At the DFT (r2SCAN) level, Zr2NTe [P63/mmc, #194] shows a formation energy of -1.3 eV/atom.

At the r²SCAN, for its lowest face level, MgTi4N5 [Immm, #71] shows a surface energy of 1.40 J/m² and a work function of 2.83 eV.

According to DFT (r2SCAN), ScMg2Au3 [P-3m1] has a formation energy of -0.7 eV/atom.

At the DFT (r2SCAN) level, Sc2Mn3Co [Cmcm, #63] shows a volume of 16 Å³/atom.

According to DFT (PBEsol), AgIn8 [I4/mmm, #139] has a magnetic moment of 0.0 μB/atom.

According to r²SCAN+rVV10, the (110) surface of ZrGe [Pnma] has a work function of 3.7 eV.

According to DFT (r2SCAN), Li2Pd5Te [I4/mmm, #139] has a shear modulus of 48 GPa and a Young's modulus of 126 GPa.

According to r²SCAN+D4, Bi4Se3S3 [Pmc21, #26] has an exfoliation energy of 27.2 meV/Å², a depth of a free layer's highest filled level below the vacuum's of 5.963 eV, a net moment of a free layer of 0 μB per nm², a computed excess of a free layer's least direct gap over its band gap of 0.04 eV and a computed excess of a free layer's band gap over the crystal's of 0.15 eV.

According to r²SCANh, Ba8Sr8Ti15SnO48 [Imm2, #44] has a volume of 12 Å³/atom.

According to DFT (r2SCAN), the (013) surface plane of Ti3H2 [Immm, #71] has a work function of 4.4 eV.

At the the study of a defect (r²SCAN, against HSE06's band edges) level, copper at an interstitial site (Cu(i)) in c-Zr3N4 shows a defect's formation energy in mid-gap, under the growth that favours it of 4.74 eV and an interstitial's formation energy in mid-gap, from its element of 4.74 eV.

At the r²SCAN+U level, LiNiSbO4 [Imma, #74] shows a density of 5.33 g/cm³ and an energy above competing phases of 6 meV/atom.